First-principles data

compound & case & functional & remark & result \\
\hline
non-crystalline In–Ga–Zn oxide with [In]:[Ga]:[Zn] = 2:3:1 & In atom (bonded to 6 O; 2.58 Å from the defect) at interstitial H (charge -1; as a hydroxyl; nearest metals Ga at 2.4 Å, Ga at 2.5 Å, In at 2.6 Å, Ga at 2.8 Å and In at 3.2 Å) & r2SCAN & such values missed their lab check, which had only other elements; a learned potential made the glass; the structure isn't a minimum in HSE06; metals trap two of the electrons, and in HSE06 such forms are almost never as stable as charge +1 & nuclear quadrupole interaction constant C_Q(¹¹⁵In) 131 MHz; electric-field-gradient (EFG) asymmetry η 0.05 \\
rock-salt lead selenide & lithium in an interstitial position (Li_i), chemical potentials referenced to the elemental phases & r2SCAN+rVV10 with HSE06 band edges & a lower state may be missing; not checked against measurements & defect formation energy at mid-gap -0.91 eV; stable charge state q at midgap E_F 1 e \\
Ru(0001) with one hcp-bound O atom per four top-layer Ru atoms (2×2 periodicity) & surface O atom (bonded to 2 Ru, and to Mo of the adsorbate; 0.5 Å above the adsorbate-free surface's top heavy atom) beside intact adsorbed Mo(C6H6)2, θ = 0.99 nm⁻² & r2SCAN on r2SCAN+rVV10 geometries & partly dissociated, with a bond stretched by over 18%; at best metastable, as a reacted form is lower; a bond of the surface opens & net Bader charge of the oxygen atom in the ground state -0.97 e; atoms-in-molecules (AIM) charge on O with the core vacancy present and its charge counted -0.71 e \\
rock-salt MgO with 1 Li on Mg sites and 1 F on O sites in a 16-formula-unit supercell & lowest-energy ordering found, zero-stress cell, space group I4mm, pseudocubic lattice parameters a ≤ b ≤ c, single domain at 0 K under fixed strain & r2SCAN+rVV10 with PBEsol's Born charges and ε∞ & this method missed its lab check; r2SCAN+rVV10 misses the rise in permittivity seen in real (Be,Mg)O films & average total (electronic + ionic) dielectric constant 9.56; static κ along the a axis 9.21; static dielectric constant along b 9.74; static dielectric tensor component ε_cc 9.74 \\
the aqueous cleavage of the B-O bond of B(OH)2-OSi(OH)3 (a cluster model of borosilicate glass) by acid hydrolysis with H3O⁺ & 2 further explicit waters, etchant at 1 mol/L, associative path & ωB97M-V/SMD//B3LYP-D4 & this method missed its lab check; in ωB97M-V/SMD it lies below a neighboring minimum, so is no barrier from that side; a structure keeps a stray imaginary mode; probably too high, as the hydronium must stay beside the bond & free energy of the hydrogen-transfer transition state TS2 with respect to the isolated reactants at 25 °C 60.6 kJ/mol \\
amorphous indium-gallium oxide (1:2 In:Ga) & O atom (bonded to 2 In and 1 Ga; 2.52 Å from the defect) at an O vacancy with two H 3.5 and 4.1 Å away (charge 0; as two H on metals; the missing O was bonded to 1 In and 2 Ga; the metals nearest to the vacant site are Ga at 2.0 Å, In at 2.0 Å, Ga at 2.3 Å, In at 3.0 Å and In at 3.5 Å) & LAK on r2SCAN geometries & such values missed their lab check; a learned potential made the glass & C_Q (e²qQ/h) of ¹⁷O 4.67 MHz \\
cubic boron arsenide & boron-site titanium (TiB), total magnetic moment 1 μB for q = 0 and 2 μB for q = -1 & r2SCAN & such energies were too low in their lab check & vertical emission energy for radiative electron capture at charge state 0 0.30 eV; E_opt (vertical), electron photoionization to the conduction band from charge -1 0.35 eV; E_em for hole capture at q = -1 (vertical, if radiative) 1.02 eV; vertical hole photoionization energy of the defect in charge state 0 1.08 eV \\
elementary step H2O(ads) + I(ads) → HI(ads) + OH(ads) on η2-CuAl(001) (Al/Cu termination, axes b < c < a) & - & harmonic transition-state theory on rev-vdW-DF2 & this method missed its lab check on barriers; a lower minimum lies just before the saddle & common logarithm of the rate constant of the forward reaction in s⁻¹ per site, at 200 °C and unit coverages 3.9; common logarithm of the rate constant of the forward reaction in s⁻¹ per site, at 300 °C and unit coverages 5.6; common logarithm of the rate constant of the forward reaction in s⁻¹ per site, at 400 °C and unit coverages 6.9 \\
gaseous Mo(EtCp)(CO)2(NO) & name: dicarbonyl(ethylcyclopentadienyl)(nitrosyl)molybdenum & G0W0@ωB97X-D3(BJ)//ωB97X-D3(BJ) & not checked against measurements & binding energy of occupied level 19, counted from the highest, with levels of like energy grouped 20.8 eV; binding energy of occupied level 20, counted from the highest, with levels of like energy grouped 20.9 eV; binding energy of occupied level 21, counted from the highest, with levels of like energy grouped 22.9 eV; binding energy of occupied level 22, counted from the highest, with levels of like energy grouped 25.1 eV; binding energy of occupied level 23, counted from the highest, with levels of like energy grouped 27.5 eV; binding energy of occupied level 24, counted from the highest, with levels of like energy grouped 34.1 eV \\
reaction of MoOCl3I with HI to form MoOCl2I2 and HCl in the gas phase & - & transition-state theory with Eckart tunneling on r2SCAN-D4//ωB97X-D3(BJ) & the same calculation in ωB97M-V missed its lab check on rates & log10 of the high-pressure-limit rate constant (cm³ molecule⁻¹ s⁻¹) at 100 °C -19.9; log10 of the high-pressure-limit rate constant (cm³ molecule⁻¹ s⁻¹) at 200 °C -18.7; log10 of the high-pressure-limit rate constant (cm³ molecule⁻¹ s⁻¹) at 300 °C -17.8; log10 of the high-pressure-limit rate constant (cm³ molecule⁻¹ s⁻¹) at 400 °C -17.2 \\
gas-phase adduct of Ti(CH3O)Cl3 with CH3OH preceding protonolysis to Ti(CH3O)2Cl2 and HCl & spin singlet & ωB97X-D3(BJ) & - & ΔS(298 K, 1 bar) relative to separated reactants -161.7 J/(mol K); sum of Hirshfeld atomic charges Σq over the fragment from reactant 1 -0.20 e \\
CdTe (cadmium telluride) & hydrogen–vacancy defect pair (H_i–V_Cd), charge-state-specific ground-state geometry & HSE06 & not checked against measurements & P_min (q = +1, E_F at VBM), lowest principal value of the elastic dipole tensor P_ij (P > 0 for expansion) 0.7 eV; P_2 (principal elastic dipole components ordered P_1 ≤ P_2 ≤ P_3, positive = expansive), q = +1, E_F = E_VBM 2.8 eV; highest principal component of the elastic dipole tensor, P_max (charge state +1, Fermi level at the valence band maximum, positive for expansion of the host) 5.6 eV \\
reactant complex of the gas-phase protolysis Pt(CH3O)(MeCp)(CH3)2 + CH3OH → Pt(CH3O)2(MeCp)(CH3) + CH4 & spin singlet & ωB97M-V//ωB97X-D3(BJ) & not checked against measurements & relative enthalpy ΔH at 298 K (isolated reactants taken as zero) -48.3 kJ/mol \\
amorphous indium-gallium oxide (1:5 In:Ga) & In atom (neighbours O at 2.06, 2.08, 2.18, 2.18 and 2.23 Å; nearest metal Ga at 3.12 Å; 1.93 Å from the defect) at an O vacancy (charge +2; the missing O was bonded to 1 In and 2 Ga; nearest metals In at 1.9 Å, Ga at 2.0 Å, Ga at 2.6 Å, Ga at 2.7 Å and In at 3.3 Å) & r2SCAN & not checked against measurements; a learned potential made the glass; includes a lasting rearrangement of the glass; without the cell's charged background, about 0.2 eV higher per unit of positive charge; with the core hole its sign may differ & ΔE_B(In 1s, initial state) with respect to the pristine-film In average 0.28 eV; In 1s BE shift (initial state only, same atom, defective minus pristine) 0.66 eV \\
clean RuAl(110) surface & ordered monolayer of the phosphonic acid C4H11O3P (R-PO(OH)2 → RPO3H* + ½ H2, R = butyl) & optB88-vdW on rev-vdW-DF2 geometries & not checked against measurements; r2SCAN+rVV10's magnetism here may be an artefact; a small difference, which magnifies errors & grafting energy per additional molecule between grafting densities of 3.19 and 3.99 nm⁻² (negative = favourable) -2.3 eV \\
non-crystalline Ga2O3 & H atom (neighbours Ga at 1.54 Å (which has 3 O); nearest O at 2.86 and 2.87 Å) at an O vacancy holding one H (charge 0; as H on metal; the missing O was bonded to 3 Ga; nearest metals Ga at 1.6 Å, Ga at 1.8 Å, Ga at 2.3 Å, Ga at 3.3 Å and Ga at 3.7 Å) & HSE06 on r2SCAN geometries & a learned potential made the glass; this form is never the stable one in HSE06 & s-projected atomic spin population (PAW sphere) 0.023 electrons \\